Calculated properties

Task: estimate the r²SCAN+rVV10 with HSE06 band edges result for a Ga substitutional on Bi in rhombohedral bismuth(III) selenide (in the growth that favours it most, with chemical potentials relative to the elements of -1.24 eV for Ga and -0.6 eV for Bi) (remark: the defect may not keep this charge in a larger cell; not checked against measurements).
Answer: formation energy with Fermi level at valence band top (charge -1) 1.88 eV

Q: What does HSE06 at r²SCAN's lattice give for Cl on Te's site next to P on Te's site in ZnTe (F-43m) (charge 0, Cs symmetry, local vibrational mode: the 2nd highest of 9)?
A: The harmonic wavenumber (64-site cell, one k-point) is 348 cm-1.

Task: estimate the HSE06 result for a pair made of a Sr substitutional on Hf and a C substitutional on O in monoclinic hafnia (P21/c) (in its lowest form at each charge) (remark: the pair may not be bound; the supercell may bias an open shell's anisotropy; its two charges lie on unlike sites or axes; a charge isn't stable at this strain; not checked against measurements).
Answer: transition level above the valence band top at +2% biaxial strain in the (001) plane (-2/-3) 3.732 eV

Task: estimate the optB88-vdW//rev-vdW-DF2 result for atomic phosphorus overlayer on the rhodium (100) surface (1.16 nm² cell) (remark: a forced packing, past saturation).
Answer: mean formation energy per adsorbate (14.6 per nm², against PH3(g) and H2(g)) -1.21 eV and mean formation energy per adsorbate (16.3 per nm², against PH3(g) and H2(g)) -0.99 eV

Task: estimate the r²SCAN ΔSCF on r²SCAN+rVV10 geometries result for a C atom (in C9H17N2O3Zr; bonded to H, 2 C and Zr; one of 5 alike) of the adsorbed product of the step O-Zr(C5H5)(NMe2)2* + O3 → O-Zr(C5H5)(NMe2)(NMeCH2-OOOH)* (earlier: ZrCp(NMe2)3 binds at O-H and loses NMe2 as HNMe2) on hydroxylated monoclinic ZrO2(-111) surface (4.5 bridging OH/nm²) (coverage 0.75 per nm²) (remark: its lab check passed, but had no case like this; the product may have lower forms).
Answer: core-level C 1s binding energy (from the vacuum level of the adsorbate-free surface, calibrated to one measured line) 289.15 eV

Task: estimate the RPBE on rescaled r²SCAN geometries result for a freestanding 1.19 nm thick membrane with (111) surface orientation, made of cubic gold (Au) (Fm-3m) (5 atomic layers, with 6.8 Cl atoms/nm² adsorbed in an ordered layer on the top face, 300 K, current along [1-21]) (remark: not checked against measurements; the adsorbed atoms are so close that they probably repel and overlap).
Answer: ballistic conductance per width 11.4 G₀/nm, ballistic conductance per cross-sectional area 0.731 ×10¹⁵ S/m², ratio to the bulk's ballistic conductance per area 0.874, ratio to the bulk's conductivity (at the same constant relaxation time) 0.679 and ratio to the clean film's ballistic conductance (along the same crystal direction) 0.878

Task: estimate the r²SCAN+rVV10//rev-vdW-DF2 result for AlI/Al-terminated θ-CuAl2(001) with 15.7 Al nm⁻² preadsorbed (1.46 nm² cell) (remark: the same calculation in rev-vdW-DF2 missed its lab check on clean surfaces; the surface itself rearranges).
Answer: adsorption energy (negative if bound) -2.39 eV and change in adsorption energy from the clean surface (positive if weaker) -0.17 eV

Task: estimate the HSE06 result for Y on La's site next to interstitial O in hexagonal La2O3 (P-3m1) (charge -1, spin 1/2, about Cs symmetry, nucleus: O with 1 O at 2.09 Å and 5 La at 2.35 to 3.22 Å, 2.09 Å from the atom with the most spin) (remark: this charge is never the stable one).
Answer: principal ¹⁷O hyperfine value (smallest in size) -44.5 MHz, principal ¹⁷O hyperfine value (middle in size) -44.6 MHz, principal ¹⁷O hyperfine value (largest in size) -244 MHz and core-polarization part of the isotropic ¹⁷O hyperfine coupling 57.7 MHz

Task: estimate the optB88-vdW//rev-vdW-DF2 result for F-precovered (13.2 atoms/nm²), Si-terminated C54-TiSi2(111) with adsorbed SiHCl3 (1.36 nm² cell) (remark: the same calculation in rev-vdW-DF2 missed its lab check on clean surfaces; the surface itself rearranges; the layer rearranges into a lower form than its reference; a pose with a barely broken bond is lower; an adsorbed state may be short-lived; the search may have missed a lower arrangement of the layer; may include a further rebuilding of the surface; the layer is metastable).
Answer: change in adsorption energy from the clean surface (positive if weaker) -0.08 eV

Q: What does PBE0-D3(BJ)/SMD//B3LYP-D4 give for the aqueous cleavage of the Si-O bond of Si(CH=CH2)(CH3)2-OSiH3 (a cluster model of a silylated oxide or low-k film) by HF2⁻ (3 further explicit waters, etchant at 1 mol/L, an alternative to the lowest path found, direct path with no adduct) (remark: this method missed its lab check)?
A: The Gibbs energy barrier at 25 °C (largest rise from the reactants or any minimum reached first) is 88.6 kJ/mol.

Q: What does ωB97M-V/SMD//B3LYP-D4 give for the first transition state in the aqueous cleavage of the Ge-Ge bond of GeH2(GeH3)-GeH3 (a cluster model of germanium) by OH⁻ (no further explicit waters, etchant at 1 mol/L, associative path; at this point: Ge-O forms)?
A: The Ge-Ge Wiberg bond order (bond to the leaving group) is 0.96, the intrinsic atomic orbital charge on the central Ge is 0.36 e, the intrinsic atomic orbital charge on the leaving Ge is 0.25 e and the Ge-O Wiberg bond order (forming bond) is 0.28.

Q: What does r2SCAN give for a freestanding 1.3 nm thick membrane with (0001) surface orientation, made of hexagonal tantalum mononitride (TaN) (P-6m2) (9 atomic layers, both faces Ta-terminated, with 6.7 F atoms/nm² adsorbed in an ordered layer on the top face, 300 K, current along [1-100]) (remark: not checked against measurements; a slightly lower magnetic state may exist; for the clean film: magnetic here, unlike the bulk, perhaps spuriously; for the clean film: functionals differ widely on its moments; for the clean film: not relaxed again in its lowest spin state; for the clean film: another spin state competes)?
A: The ratio to the clean film's ballistic conductance (along the same crystal direction) is 0.833.

Q: What does PBEsol give for a pair made of a Ta substitutional on W and a P substitutional on Se in 2H-tungsten diselenide (P63/mmc) (2H polytype, at the measured lattice, charge 0, Cs symmetry, local vibrational mode: the 3rd highest of 3, mainly a stretch of Ta-P)?
A: The harmonic wavenumber is 344 cm-1.

Q: What does harmonic transition-state theory on optB88-vdW//rev-vdW-DF2 give for the decomposition of adsorbed BH2N(C(CH3)(NCH3))(CH3) to adsorbed N,N'-dimethylacetamidinate and adsorbed BH2 over Co(0001) (Me-amd: N,N'-dimethylacetamidinate) (remark: the same calculation in rev-vdW-DF2 missed its lab check on barriers; a lower, chelated state may have been missed)?
A: The log10 of the forward rate constant in s⁻¹ (200 °C) is 5.4, the log10 of the forward rate constant in s⁻¹ (300 °C) is 6.9 and the log10 of the forward rate constant in s⁻¹ (400 °C) is 7.9.

Q: What does TASK give for O interstitial near the amorphous Al2O3/amorphous InGaZn4O7 interface (6.4 Å into the amorphous InGaZn4O7 from interface 2, bonded to 3 In at charge 0, bonded to 3 In at charge -2) (remark: one site in one model; includes a wider rearrangement of the stack; the defect moves or rebonds away from this site; not converged with the cell's size; its depth differs with its charge; the same calculation in HSE06 missed its lab check)?
A: The effective correlation energy U (charge -1) is -0.62 eV.

Q: What does transition-state theory on RPBE with r²SCAN+rVV10's prefactor give for an isolated Y adatom on Cu(100) (remark: the same calculation in r2SCAN+rVV10 missed its lab check on barriers)?
A: The rate per path of hopping in the easiest direction (25 °C) is 5.2e+07 s⁻¹, the rate per path of hopping in the easiest direction (100 °C) is 4.2e+08 s⁻¹, the rate per path of hopping in the easiest direction (250 °C) is 4.7e+09 s⁻¹ and the rate per path of hopping in the easiest direction (400 °C) is 1.8e+10 s⁻¹.

Task: estimate the PBEsol result for Ti substituting for Al at the Σ7 (321)[-111] symmetric tilt grain boundary in CsCl-type RuAl (one solute atom per 1.00 nm²) (remark: not checked against measurements).
Answer: Rice-Wang change in the work of separation per solute atom (negative if embrittling) (solute at its most stable site on either fracture surface) -0.09 eV

Task: estimate the PBEsol on HSE06 geometries result for a pair made of a Zn substitutional on Ga and a Fe substitutional on Ga in beta-gallium(III) oxide (C2/m) (charge -1, spin 5/2, on the Ga site with 4 O at a mean 1.84 Å and the Ga site with 6 O at a mean 2.00 Å, about C1 symmetry, nucleus: Fe with 6 O at 1.88 to 2.17 Å, part of the defect and with the most spin).
Answer: net spin on the atom (in its Voronoi cell) 4.027 electrons

Task: estimate the HSE06 on r²SCAN geometries result for an In atom (bonded to 4 O; 3.48 Å from the defect) at an O vacancy holding two H (charge +2; as one H on metal and a hydroxyl; the missing O was bonded to 4 In; nearest metals In at 1.9 Å, In at 2.4 Å, In at 2.5 Å, In at 2.9 Å and Zn at 3.5 Å) in In-Zn-O in the amorphous phase (In:Zn at. ratio 2:1) (remark: such values missed their lab check, which had only other elements; a learned potential made the glass).
Answer: quadrupole coupling C_Q of ¹¹⁵In 384 MHz

Task: estimate the r²SCAN+rVV10 result for (Ca, Si) co-doped layered hexagonal Al0.67Sc0.33N with 8.33% Ca and 8.33% Si on the cation sites, layers held flat (stress-free, one quasi-random Al24Sc16Si4Ca4N48 cell).
Answer: volume per cation site 22.83 Å³ and c/a ratio 1.226

Q: What does r2SCAN give for an O atom (of a hydroxyl; neighbours Zn at 2.00 Å (which has 4 O), Zn at 2.05 Å (4 O), Zn at 2.34 Å (5 O); H at 0.981 Å; 0.98 Å from the defect) at interstitial H (charge +1; as a hydroxyl; nearest metals Zn at 2.3 Å, Zn at 2.4 Å, Ga at 2.6 Å, Zn at 2.7 Å and Zn at 3.1 Å) in Ga-Zn-O in the amorphous phase (Ga:Zn at. ratio 1:2) (remark: not checked against measurements; a learned potential made the glass; includes a lasting rearrangement of the glass; without the cell's charged background, about 0.2 eV higher per unit of positive charge; with the core hole its sign may differ)?
A: The initial-state O 1s binding-energy shift (relative to its element's mean in the defect-free film) is 0.71 eV and the initial-state O 1s binding-energy shift (relative to the same atom without the defect) is 0.67 eV.

Task: estimate the result of a mean-field microkinetic model on optB88-vdW//rev-vdW-DF2 (worse than guessing on published processes) for thermal ALD of CoSi2 on Si-terminated CoSi2(111) from CoCp(CO)2, then SiH2I2 (doses: 10 Pa for 2 s then 100 Pa for 10 s, with 5 s purges) (remark: this model missed its lab check; growth from the precursor alone may be false; the model has no sink for the precursor's carbon, so any that stays limits growth; some by-products' volatility is assumed; no growth of CoSi2, with solid C favoured; that may be false, as this functional puts deposition too far uphill).
Answer: net Co growth per cycle (400 °C) 0.075 atoms/nm² and net Si growth per cycle (400 °C) 0.15 atoms/nm²

Task: estimate the harmonic transition-state theory on rev-vdW-DF2 result for the reaction HCHO* → HCO* + H* on Mo(110) precovered with 10.7 O per nm² (1.12 nm² cell) (remark: this method missed its lab check on clean surfaces' barriers; the layer has a lower arrangement that the search missed).
Answer: log10 of the forward rate constant in s⁻¹ (200 °C) 5.2, log10 of the forward rate constant in s⁻¹ (300 °C) 6.6 and log10 of the forward rate constant in s⁻¹ (400 °C) 7.6

Q: What does PBEsol give for RP-phase Sr4Hf3O10 ((001) film at 0% biaxial strain, space group P21/c, the ideal Ruddlesden-Popper cell's axes a ≤ b, single domain at 0 K and fixed strain) (remark: not checked against measurements; the Ruddlesden-Popper cell can't hold tilts that may lower it)?
A: The lowest principal static permittivity is 20.2, the middle principal static permittivity is 25.8 and the highest principal static permittivity is 33.0.